Simulation summary

Compound & Space group & System & Method & Remark & Defect formation energy [eV] \\
\hline
Sn$_{2}$Si$_{7}$C & P1 & neutral silicon vacancy (site 1 of 7), 30-atom host supercell, chemical potentials taken from the elemental phases & PET-OMat-S (machine-learned potential) & - & 1.6 \\
Al$_{4}$P$_{3}$As & Pm & neutral phosphorus vacancy (site 1 of 3), 32-atom host supercell, chemical potentials taken from the elemental phases & MACE-MPA-0 (machine-learned potential) & - & 3.7 \\
Cd3Zn3S2Te4 & P3m1 & neutral S interstitial, 36-atom cell, from the pure elements & PET-OMAD-S (machine-learned potential) & - & 1.0 \\
stishovite (SiO2) & P42/mnm & neutral Li interstitial, 24-atom cell, Si-rich & DFT (PBE) & doubtful: it includes the strain energy of another functional's geometry & 5.0 \\
BaYCu$_{2}$O$_{5}$ & P4/mmm & neutral copper vacancy, 36-atom host supercell, chemical potentials taken from the elemental phases & DFT (PBE) & doubtful & 2.2 \\
Ge3Si & R-3m & neutral Ge-on-Si antisite, under +1% of biaxial strain in the (0001) plane ({111} on the underlying cubic axes), 32-atom cell, Ge-rich & WC & doubtful: it includes the strain energy of another functional's geometry & 0.0 \\
HfZrTiGeO$_{8}$ & I$\bar{4}$ & neutral oxygen vacancy (next to 1 Ge), 24-atom host supercell, chemical potentials taken from the elemental phases & DFT (PBE) & doubtful: it includes the strain energy of another functional's geometry & 3.5 \\
BeCd3S2Se2 & P3m1 & neutral Cd vacancy (next to 4 Se), 32-atom cell, from the pure elements & DFT (PBEsol) & doubtful & 2.8 \\
TaWMo$_{2}$S$_{8}$ & P3m1 & neutral tantalum on the molybdenum site (site 1 of 2), 36-atom host supercell, chemical potentials taken from the elemental phases & r²SCAN+D3(BJ) & - & -0.6 \\
Cd2Zn2SeTe3 & Pmm2 & neutral Zn vacancy, 32-atom cell, from the pure elements & PET-OMat-S (machine-learned potential) & - & 2.2 \\
La$_{5}$Sb$_{3}$ & P6$_{3}$/mcm & neutral hydrogen in an interstitial position, in the lanthanum-rich limit, using a cell of 32 atoms & PET-OMat-S (machine-learned potential) & - & -0.7 \\
Y$_{2}$TaNbO$_{8}$ & C2 & neutral oxygen interstitial, 24-atom host supercell, chemical potentials taken from the elemental phases & DFT (PBEsol) & doubtful: it includes the strain energy of another functional's geometry & 1.2 \\
SnSi$_{4}$C$_{5}$ & R3m & neutral carbon vacancy (site 2 of 5), 30-atom host supercell, chemical potentials taken from the elemental phases & DFT (PBE) & - & 4.6 \\
Ge2SeTe & P3m1 & neutral Ge vacancy (site 4 of 6), 36-atom cell, from the pure elements & r2SCAN meta-GGA & - & 0.2 \\
Cr$_{2}$Tl & I4/mmm & neutral thallium on the chromium site, in the thallium-rich limit, using a cell of 27 atoms & AM05 & doubtful: it includes the strain energy of another functional's geometry & 3.3 \\
Al4Se3S & Cm & neutral Al-on-S antisite, 32-atom cell, from the pure elements & LAK & doubtful: it includes the strain energy of another functional's geometry & 5.3 \\
Zn$_{5}$S$_{3}$SeTe & Imm2 & neutral zinc vacancy (site 2 of 5), 30-atom host supercell, chemical potentials taken from the elemental phases & PET-OMat-S (machine-learned potential) & - & 1.9 \\
SnGe$_{2}$Si$_{2}$ & Cm & neutral silicon on the germanium site (next to 3 Si and 1 Sn), 30-atom host supercell, chemical potentials taken from the elemental phases & DFT-LDA & doubtful: it includes the strain energy of another functional's geometry & 0.1 \\
TaMoSe4 & P-6m2 & neutral Mo vacancy, under -0.75% of biaxial strain in the (0001) plane, 24-atom cell, from the pure elements & PET-OMat-S (machine-learned potential) & doubtful: it includes the strain energy of another functional's geometry & 4.8 \\
PdAu & R$\bar{3}$m & neutral palladium vacancy, in the gold-rich limit, using a cell of 32 atoms & MACE-MPA-0 (machine-learned potential) & - & 1.0 \\
GaInAsSb & P3m1 & neutral indium on the antimony site (next to 3 Ga and 1 In), 36-atom host supercell, chemical potentials taken from the elemental phases & r²SCAN+rVV10 & doubtful: it includes the strain energy of another functional's geometry & 1.5 \\
MgGeN$_{2}$ & R3m & neutral nitrogen vacancy (next to 3 Ge and 1 Mg), 28-atom host supercell, chemical potentials taken from the elemental phases & PBEsol+D3 & doubtful: it includes the strain energy of another functional's geometry & 2.8 \\
RhPd2 & P-3m1 & neutral Rh-on-Pd antisite, 27-atom cell, Pd-rich & r2SCAN meta-GGA & - & -0.1 \\
SnGeSi & P3m1 & neutral germanium vacancy (next to 4 Si), 24-atom host supercell, chemical potentials taken from the elemental phases & r²SCAN+D3(BJ) & - & 2.0 \\
stannite Cu2ZnGeS4 & - & neutral missing zinc atom, pure-element reservoirs, 32-atom supercell & PW91 & doubtful: it includes the strain energy of another functional's geometry & 1.8 \\
In$_{2}$Ga$_{2}$AsSb$_{3}$ & R3m & neutral arsenic on the indium site (site 2 of 2), 32-atom host supercell, chemical potentials taken from the elemental phases & r2SCAN meta-GGA & - & 1.4 \\
WMo$_{3}$S$_{6}$Se$_{2}$ & P$\bar{6}$m2 & neutral tungsten on the molybdenum site (site 1 of 2), 36-atom host supercell, chemical potentials taken from the elemental phases & optB88-vdW & doubtful: it includes the strain energy of another functional's geometry & 0.0 \\
Zn2SSe & P-4m2 & neutral Se-on-S antisite, under -0.8% of biaxial strain in the (001) plane, 32-atom cell, from the pure elements & DFT-LDA & doubtful: it includes the strain energy of another functional's geometry & 0.7 \\
Ge3Si3N8 & R3 & neutral N vacancy (next to 2 Ge and 1 Si), 28-atom cell, from the pure elements & DFT-LDA & doubtful & 3.7 \\
SrMg$_{2}$CS & P3m1 & neutral sulfur interstitial, 30-atom host supercell, chemical potentials taken from the elemental phases & LAK & doubtful: it includes the strain energy of another functional's geometry & -0.2 \\
HfO2 & Pca21 & neutral O vacancy (4-fold site), 24-atom cell, O-rich & AM05 & doubtful: it includes the strain energy of another functional's geometry & 6.3 \\
ilmenite-type ZnSiO$_{3}$ & - & neutral silicon on the zinc site, 40-atom host supercell, chemical potentials taken from the elemental phases & MACE-MPA-0 (machine-learned potential) & - & 1.6 \\